[r2SCAN+rVV10] alpha-NiS in P63/mmc: formation energy from the elements = -0.51 eV atom⁻¹ [observed: formation enthalpy = -92.8 kJ/mol (NiAs type, 298 K)]
[DFT (r2SCAN)] Ca3CSe in #156, spin-unpolarized: formation energy from the elements = -0.98 eV atom⁻¹
[DFT (r2SCAN)] AgCsI2 in #63: bulk modulus B = 15 GPa
[anisotropic Eliashberg theory in r2SCAN] Pd8Pb in I4/mmm: anisotropic Eliashberg Tc (r2SCAN) = 0.0 K
[r2SCAN+rVV10] Hf2Se5 in #63: calculated density = 6.65 g/cm3, energy relative to the most stable decomposition products = 69 meV atom⁻¹, energy of cohesion = 5.10 eV atom⁻¹
[r2SCAN+rVV10] Bi2FeW in #164: formation energy from the elements = 0.10 eV atom⁻¹
[r2SCAN+U] TiHfAuO5 in #14: average volume per atom = 12.5 Å3/atom
[r2SCAN+U+rVV10] CrSb2O7 in #15: formation energy from the elements = -1.67 eV atom⁻¹
[DFT (r2SCAN)] Mo3HfO6 in #2: magnetization M = 0.01 μB/atom
[G0W0@r2SCAN (with r2SCAN's spin-orbit coupling added)] Ge2TeS in Pmc21: theoretical Eg^dir (G0W0+SOC) = 1.13 eV, theoretical Eg,dir − Eg (G0W0+SOC) = 0.00 eV
[DFT (r2SCAN)] Gd4PdO7 in C2/m: bulk modulus B = 139 GPa
[DFT (r2SCAN)] ordered PaSe0.8S0.2 in #166: bulk modulus B = 100 GPa
[r2SCAN+U] TiNi2SiO6 in #14: theoretical minimum direct band gap = 3.35 eV
[DFT (r2SCAN)] Fe2As in #38: largest site-resolved magnetic moment = 2.93 Bohr magnetons, saturation magnetisation μ_0M_s = 0.00 T, Fermi-level spin polarization magnitude = 0.00 %, energetic preference for ferromagnetism over the lowest-lying alternative ordering = -26 meV per magnetic atom [observed: Fe2As (Cu2Sb type, P4/nmm): ordered moment = 2.05 μB (for Fe, site M(II))]
[r2SCAN+U] MnCuSbO4 in #10: theoretical minimum direct band gap = 0.78 eV
[DFT (r2SCAN)] Tl2Nb2O7 in Fd-3m: magnetization M = 0.00 μB/atom
[DFT (r2SCAN)] GaMgNOF6 in #46, (011) surface plane (remark: may be polar): surface energy per unit area = 0.52 J/m^2
[DFT (r2SCAN)] AlLiO2 in #122: magnetization M = 0.00 μB/atom
[r2SCANh] Y3LaH6 in #166: magnetization M = 0.00 μB/atom
[DFT (r2SCAN)] Fe6Sc3YSi2 in #156: largest site-resolved magnetic moment = 2.44 Bohr magnetons, saturation magnetisation μ_0M_s = 0.00 T, Fermi-level spin polarization magnitude = 13 %, energetic preference for ferromagnetism over the lowest-lying alternative ordering = -66 meV per magnetic atom
[DFT (r2SCAN)] Ni3V5Hf2 in #63 (remark: the magnetic order is undecided): magnetization M = 0.12 μB/atom
[DFT (r2SCAN)] RhFe3Y2Ge4 in #115: elastic shear modulus = 47 GPa, Young's modulus = 125 GPa
[r2SCAN+rVV10] Au2(O2)F6 in P-1: largest site-resolved magnetic moment = 0.56 Bohr magnetons, saturation magnetisation μ_0M_s = 0.00 T
[r2SCAN+rVV10] BaHg3Sc2Os2O12 in Pn-3: formation energy from the elements = -1.88 eV atom⁻¹